When zinc-blende GaN [F-43m] is calculated with optB86b-vdW, the calculated band gap is 1.67 eV. In experiments on it, the band gap is 3.27 eV (zincblende, direct).
We ran DFT-PBE on GeTiO4 [P-421m] (-0.8% biaxial strain in the (001) plane) and found that its volume is 10.1 Å³ per atom.
When TiO2 [#181] (-3% biaxial strain in the (0001) plane, other dimensions held) is calculated with DFT (LDA), the calculated band gap is 3.61 eV. In the lab, unstrained TiO2 (anatase, I41/amd) shows a band gap of 3.2 eV (bulk).
We ran DFT-HSE06 on W2MoSi6 [C222] (-0.5% uniaxial strain along [001]) and found that its calculated band gap is 0.31 eV.
When InSc2GaN4 [I-4m2] (+1.5% shear strain between [100] and [001]) is calculated with DFT-PBE (remark: doubtful), the hole mass (harmonic mean over directions) is 0.767 m_e.
When Cs2K3NaO2Te [#115] is calculated with MACE-MPA-0 (machine-learned potential), the shear modulus (Hill average) is 7.57 GPa, the Young's modulus (Hill average) is 19.83 GPa, the elastic constant C11 is 31.17 GPa, the elastic constant C12 is 6.92 GPa, the elastic constant C13 is 12.23 GPa and the elastic constant C33 is 31.21 GPa.
We ran PBEsol+D3(BJ) on LiInS2 [P3m1] and found that its hole mass (harmonic mean over directions) is 0.781 m_e.
We ran DFT-PBE on YSc2InN4 [#119] and found that its mean electron effective mass is 0.29 electron masses.
When Nb3RuCN2 [#107] is calculated with rVV10, the formation energy is -0.46 eV per atom.
We ran WC on PtNiSi [F-43m] (at 5 GPa) and found that its density of states within about 0.2 eV of the Fermi level is 0.579 states/eV per atom and its mean Fermi velocity is 6.927 10⁵ m/s.
When ZrTi2N3 [C2/m] (Immm order) is calculated with LAK, the calculated band gap is 0.00 eV.
We ran EAM (force field) on Fe3Co2Ni [P4/mmm] (+1% uniaxial strain along [001]) and found that its energy relative to the unstrained cell is 0.207 meV/atom and its uniaxial stress, positive in tension is 0.546 GPa.
We ran CHGNet 0.3.0 (machine-learned potential) on NaY2Zn8In [#25] (+1.6% uniaxial strain along [001]) and found that its volume is 19.5 Å³ per atom.
When ordered Ni2Hf0.5Zr0.5Si2 [#65] (-1% uniaxial strain along [010]) is calculated with DFT-PBEsol, the volume is 13.3 Å³ per atom.
We ran PBE+D3(BJ) on Hf2SeTe3 [P3m1] and found that its density of states within about 0.2 eV of the Fermi level is 0.289 states/eV per atom.
We ran PET-OMat-S (machine-learned potential) on EuIn2Si2 [#99] (remark: without LO-TO splitting) and found that its highest zone-center phonon frequency is 291 cm⁻¹.
When Zr3NbNi2 [#227] is calculated with DFT-PBE, the formation energy is -0.23 eV per atom.
We ran DFT-PBEsol on wurtzite MgTe [P63mc] (+2% biaxial strain in the (0001) plane, other dimensions held) and found that its energy relative to the unstrained cell is 7.077 meV/atom and its mean in-plane stress, positive in tension is 1.579 GPa.
When HfW [P4/mmm] is calculated with MACE-MPA-0 (machine-learned potential), the volume is 18.8 Å³ per atom.
We ran MACE-MPA-0 (machine-learned potential) on ordered Si0.5Ge0.5 [#156] (at 2 GPa) and found that its volume is 21.3 Å³ per atom.
We ran DFT-PBEsol on LiBiTi2O6 [R3] (+3% biaxial strain in the (0001) plane, other dimensions held) and found that its mean distance to the nearest neighbour is 1.937 Å, its shortest distance from O to its first shell of neighbours is 1.859 Å and its longest distance from O to its first shell of neighbours is 2.561 Å.
We ran DFT (LDA) on ordered Sn0.25Si0.75C [#215] (-3.6% uniaxial strain along [111], other dimensions held) and found that its mean distance to the nearest neighbour is 1.885 Å, its shortest distance from Si to its first shell of neighbours is 1.856 Å and its longest distance from Si to its first shell of neighbours is 1.889 Å.
We ran PET-OMat-S (machine-learned potential) on fluorite HfH2 [Fm-3m] (remark: doubtful: the cell is unstable against strain in DFT) and found that its elastic constant C11 is 77.63 GPa, its elastic constant C12 is 158.2 GPa and its elastic constant C44 is -18.11 GPa.
We ran PBE+U on Zn2HfSiO6 [#146] and found that its calculated band gap is 3.78 eV.